First-principles data

Compound & Space group & Method & Remark & ΔEf [eV atom⁻¹] \\
\hline
ordered Hg0.25Zn0.75S0.75Se0.25 & P3m1 & LDA & doubtful: it includes the strain energy of another functional's geometry & -0.64 \\
CoGeSb & Pbca & PBE & - & -0.09 \\
CoPtAl6 & P-6m2 & PET-OMat-S (machine-learned potential) & - & -0.46 \\
PtIr3Ge2Si2 & Amm2 & MACE-MPA-0 (machine-learned potential) & - & -0.35 \\